First-principles data

Ni3Cr2 [I4/mmm], constrained to the Cr2Rh3 lattice by DFT (PBEsol) -> density of states within about 0.2 eV of the Fermi level 1.506 states/eV per atom
ScP [P-6m2], +1.5% uniaxial deformation along [11-20] by DFT (PBEsol) -> density of states within about 0.2 eV of the Fermi level 0.186 states/eV per atom, mean Fermi velocity 4.181 10⁵ m/s, energy relative to the unstrained cell 1.585 meV/atom, uniaxial stress, positive in tension 1.816 GPa
PtNi6Cu [P4/mmm] by DFT-LDA -> density of states within about 0.2 eV of the Fermi level 1.523 states/eV per atom, spin polarisation near the Fermi level -63.27 %, largest spin moment on one atom 0.556 μB
3R-TaS2, -0.5% isotropic strain within the (0001) plane by r2SCAN+D3(BJ) -> density of states within about 0.2 eV of the Fermi level 0.735 states/eV per atom, mean Fermi velocity 2.739 10⁵ m/s, energy relative to the unstrained cell 0.895 meV/atom, mean in-plane stress, positive in tension -1.427 GPa
Cr2Mn2NbTa [Imm2], constrained to the TaNbV2Cr2 lattice by v2-sregTM -> density of states within about 0.2 eV of the Fermi level 1.097 states/eV per atom, spin polarisation near the Fermi level 27.15 %, largest spin moment on one atom 1.629 μB
SnCd3SSe3 [Cm] by TM -> density of states within about 0.2 eV of the Fermi level 0.083 states/eV per atom
CoFeTiGe [F-43m], constrained to the CrFeCoGe lattice by WC -> density of states within about 0.2 eV of the Fermi level 0.510 states/eV per atom, mean Fermi velocity 2.150 10⁵ m/s, spin polarisation near the Fermi level 96.92 %, largest spin moment on one atom 0.600 μB
Pt4Co [I4/mmm], +1.6% isotropic strain within the (001) plane by r2SCAN+SOC -> density of states within about 0.2 eV of the Fermi level 1.091 states/eV per atom, largest spin moment on one atom 2.165 μB, largest orbital moment on one atom, in size 0.073 μB